Computed values

When Ta2AlC [R3m] is calculated with DFT-PBEsol, the average volume per atom is 14.1 Å3/atom.
We ran DFT-PBEsol on Y2Fe2CSi2 [C2/m] (remark: without LO-TO splitting) and found that its top zone-centre optical mode is 878 1/cm.
When Mg3InN3 [P4/mmm] is calculated with SevenNet-0 (machine-learned potential), the bulk modulus B_0 is 118 GPa.
We ran MACE-MPA-0+D3(BJ) (machine-learned potential) on Cs2TlVSe4 [I-42m] (uniaxially strained by -2.25% along [110], zero transverse strain) (remark: without LO-TO splitting) and found that its top zone-centre optical mode is 364 1/cm.